r²SCAN+rVV10 predicts that Na2ZrTeSe2 in C2/m, No. 12 has a heat of formation of -1.39 eV/atom. r2SCAN gives Ti4PdZn5 in P4/mmm, No. 123 a CIELAB lightness L* of 78, a redness (a*) of 1, a colour coordinate b* of 4 and a C* of 5.